monoclinic Ag2B2SeS3(001) surface (C2), Ag termination above Se, from the bulk band edges
functional: r2SCAN
IP: 5.01 eV

orthorhombic Sr2MnZrS5(010) surface (Cmc2_1), a half-occupied layer of S termination above MnS, from the bulk band edges
functional: r2SCAN
IP: 6.17 eV

orthorhombic Y2WO6(001) surface (P2_12_12_1), O termination above O, from the bulk band edges
functional: r2SCAN
IP: 8.12 eV

β-CdP2(101) surface (P4_32_12), Cd (out of CdP) termination above P (out of CdP) and P, from the bulk band edges
functional: HSE06
IP: 5.32 eV

C9H11ClCuN6 (Pmn21), (100) surface, ending in H over H, CN, 2 C, 2 H, N and CuC3N2H3Cl, from the bulk band edges
functional: r²SCAN+rVV10
IP: 2.59 eV

orthorhombic GeF2(211) surface (Pnma), a half-occupied layer of F termination above F, from the bulk band edges
functional: r²SCAN+rVV10
IP: 7.21 eV

Be2Ge2AsP3 (C2), (11-1) surface, ending in GeP over BeP, from the bulk band edges
functional: r2SCAN
IP: 5.48 eV

monoclinic Cd3Te2Se(010) surface (Cc), Cd2TeSe termination above Cd, from the bulk band edges
functional: HSE06
IP: 5.86 eV

orthorhombic RbLi6(BO3)2F(010) surface (Pnma), Li termination above O, from the bulk band edges
functional: r2SCAN
IP: 5.21 eV

orthorhombic CoCl2·H2O(010) surface (Pna2_1), Cl termination above Cl and Co, from the bulk band edges
functional: r²SCAN+U+rVV10
IP: 7.96 eV

rhombohedral MoO3(11-20) surface (R3c), 2 O termination above O, from the bulk band edges
functional: HSE06
IP: 9.70 eV
experiment: MoO3 (Pnma): ionisation energy 9.5 eV

rhombohedral Ba3WO6(21-34) surface (R-3), Ba termination above Ba2O6, from the bulk band edges
functional: HSE06
IP: 5.03 eV

CdZn4Se5 (I-4m2), (001) surface, ending in half a plane of Zn over Se, Zn, Se and Cd, from the bulk band edges
functional: r2SCAN
IP: 5.68 eV

monoclinic Sc2Si9B36C(20-1) surface (Cm), Si3B3C termination above Si, from the bulk band edges
functional: r2SCAN
IP: 5.08 eV

kyanite-type Al2GeO5(100) surface, O (out of AlO2) termination above AlO (out of AlO2) and O, from the bulk band edges
functional: r2SCAN
IP: 8.44 eV

orthorhombic HgZn3S4(110) surface (Pmn2_1), S termination above Zn and S, from the bulk band edges
functional: HSE06
IP: 6.51 eV